Crystal & Space group & Theory & Shear elastic modulus [GPa] & E-modulus [GPa] & experiment \\
\hline
orthorhombic AsCu$_3$S$_4$ & Pmn2$_1$, #31 & GGA-PBEsol & 36 & 95 & AsCu3S4 (phase not stated): shear modulus 47.5 GPa (298 K, ultrasound), Young's modulus 132 GPa (298 K) \\
orthorhombic CaO$_7$Ti$_3$ & Pnma, #62 & r2SCAN+U & 41 & 94 & - \\
hexagonal Mn$_3$Ni & P6$_3$/mmc, #194 & r²SCAN & 65 & 163 & - \\
tetragonal HgRb$_2$Se$_4$Si & I$\bar{4}$2m, #121 & r²SCAN & 11 & 29 & - \\
tetragonal HgLi$_2$Se$_4$Si & I$\bar{4}$2m, #121 & r2SCAN+rVV10 & 16 & 43 & - \\
Ca6Si2O & P21/c & r²SCAN & 31 & 72 & - \\
rhombohedral Mo$_{31}$O$_{48}$V & R3, #146 & r2SCAN+U & 59 & 161 & - \\
hexagonal CuScSi & P$\bar{6}$2m, #189 & r²SCAN & 84 & 204 & - \\
hexagonal niobium diboride & - & r²SCAN & 212 & 514 & Young's modulus 630 GPa \\
triclinic CCa$_4$Ge$_7$O$_{28}$Zr$_4$ & P1, #1 & r²SCAN & 56 & 149 & - \\
Tm2Ni12As7 & P-6 & r²SCAN & 52 & 141 & - \\
L12 Rh$_3$Ti & - & r²SCAN & 140 & 354 & - \\